First-principles data

Within r2SCAN+rVV10, substitutionally doped TiO2 (α-PbO2 prototype, 8 formula units) with Ga occupying 2 of the Ti sites and Cl occupying 2 of the O sites (most favorable arrangement found, P1 symmetry, no external stress) (remark: not checked against measurements; the α-PbO2-type cell is partly reconstructed; the α-PbO2-type cell's phonons weren't tested) is found to have a shortest lattice constant of 4.796 Å, a middle lattice constant of 4.996 Å, a longest lattice constant of 5.742 Å, a volume per formula unit of 34.14 Å³ and a largest displacement from an ideal site of 1.20 Å.